Calculated properties

## GaN(0001) with 75% of the surface Ga atoms bearing OH and 25% bearing H$_{2}$O, (dimethylamino)trimethylsilane adsorbed, 1.05 nm² cell
r2SCAN+rVV10 results
remark: not checked against measurements; the polar slab has an unscreened field; the slab has a lower form
molecular adsorption energy (negative if bound): -0.67 eV

## SiOCH, modeled as methylated amorphous SiO$_{2}$ with 2.8 Si-CH$_{3}$ and 1.4 OH per nm², AlCl3 adsorbed, 1.45 nm² cell
ωB97M-V//r2SCAN+rVV10 results
remark: not checked against measurements; one patch of a glass that a learned potential made; the slab may have a lower form
molecular adsorption energy (negative if bound): -1.46 eV